{"compound": "PdC6", "space_group": "P6/mmm", "method": "PBEsol", "minimum optical phonon frequency ω_min at the Γ point (imaginary modes negative) [cm⁻¹]": -103.6}
{"compound": "Mg5Zn3SSe7", "space_group": "R3m", "method": "PET-OMat-S (machine-learned potential)", "minimum optical phonon frequency ω_min at the Γ point (imaginary modes negative) [cm⁻¹]": 22.68}